monoclinic zirconia, Ge at the Zr position adjacent to Al at the Zr position (GeZr–AlZr), charge -3, atom: Ge with 3 O at 1.97 to 2.02 Å, part of the defect | DFT-r2SCAN | Bader charge of Ge (ground state): 1.39 e
Ni3Si (trinickel silicide) (Pm-3m, no. 221), Ge at the Ni position (GeNi) | DFT-r2SCAN | Bader charge of Ge: 0.13 e | magnetic moment of Ge: 0 μB | relaxation volume: 4.4 Å³ | shortest Ge-Ni distance: 2.41 Å | shortest Ge-Si distance: 2.63 Å